formula & space group & functional & remark & energy of mixing from Pb2ZrTiO6 and Sn2ZrTiO6 in the I4mm structure [meV/atom] \\
\hline
SnPbZrTiO6 & Imm2 & PBE & doubtful: it includes the strain energy of another functional's geometry & -0.428 \\